Task: estimate the G₀W₀@r²SCAN (with r²SCAN's spin-orbit coupling added) result for tetragonal SrAg2F8 (strontium silver fluoride) (#97).
Answer: calculated least direct gap by G0W0 with spin-orbit coupling 5.60 eV and calculated excess of the least direct gap over the band gap by G0W0 with spin-orbit coupling 0.15 eV

Q: What does G₀W₀@r²SCAN (with r²SCAN's spin-orbit coupling added) give for orthorhombic BeZnGa4SnGeP8 (#31)?
A: The calculated least direct gap by G0W0 with spin-orbit coupling is 1.79 eV and the calculated excess of the least direct gap over the band gap by G0W0 with spin-orbit coupling is 0.00 eV.

Q: What does G₀W₀@r²SCAN (with r²SCAN's spin-orbit coupling added) give for tetragonal BeGa5SiBAs8 (#111)?
A: The calculated least direct gap by G0W0 with spin-orbit coupling is 1.67 eV and the calculated excess of the least direct gap over the band gap by G0W0 with spin-orbit coupling is 0.42 eV.

Task: estimate the G₀W₀@r²SCAN (with r²SCAN's spin-orbit coupling added) result for tetragonal strontium tetrafluoroborate (#118).
Answer: calculated least direct gap by G0W0 with spin-orbit coupling 13.74 eV and calculated excess of the least direct gap over the band gap by G0W0 with spin-orbit coupling 0.06 eV

Q: What does G₀W₀@r²SCAN (with r²SCAN's spin-orbit coupling added) give for hexagonal barium orthotitanate (#180)?
A: The calculated least direct gap by G0W0 with spin-orbit coupling is 5.09 eV and the calculated excess of the least direct gap over the band gap by G0W0 with spin-orbit coupling is 0.16 eV.

Q: What does G₀W₀@r²SCAN give for tetragonal Ca2BeN2 (calcium beryllium nitride) (#139)?
A: The calculated least direct gap by G0W0 with spin-orbit coupling is 2.47 eV and the calculated excess of the least direct gap over the band gap by G0W0 with spin-orbit coupling is 0.08 eV.

Task: estimate the G₀W₀@r²SCAN (with r²SCAN's spin-orbit coupling added) result for trigonal Y2O2(O2) (#157).
Answer: calculated least direct gap by G0W0 with spin-orbit coupling 6.54 eV and calculated excess of the least direct gap over the band gap by G0W0 with spin-orbit coupling 0.26 eV